PBEsol ΔSCF on r²SCAN+rVV10 geometries predicts that an O atom (bonded to Ru) of intact adsorbed RuO4 on (111) surface of TiN with a full oxygen overlayer where the next nitrogen layer would lie and hydrogen on every third oxygen atom (1.08 nm⁻² coverage) (remark: not checked against measurements; an idealized termination; partly dissociated, with a bond stretched by over 18%; a bond of the surface opens; a charge-transfer final state, so the main line may lie higher) has an O 1s CLS vs. Ru-bonded O in gas-phase RuO$_{4}$ (WF of the adsorbate-free surface added) of -5.48 eV.

rev-vdW-DF2 gives the reaction WBr5* + Zn* → WBr4* + ZnBr* on W(110) (remark: this method puts whole depositions too far uphill) a reaction energy at infinite separation of the adsorbed species of -0.60 eV.

LDA + Landauer transport gives hcp Ti (11-25)[1-100] symmetric tilt boundary (remark: the same calculation in r2SCAN missed its lab check; a lower structure may exist; may depend on the cell's size; its magnetic state is unsure) an area-normalized resistance of 3.45 fΩ m², an average reflection probability R of 70.6 % and a Landauer–Büttiker conductance per unit area of 0.2045 ×10¹⁵ S/m².

PBE0-D3(BJ)//ωB97X-D3(BJ) gives dissociative electron ionisation of an isolated RuI$_{2}$ molecule into RuI⁺, atomic iodine and 2 outgoing electrons (remark: not checked against measurements; includes a large, rough spin-orbit shift) a thermochemical threshold at 0 K of 10.58 eV.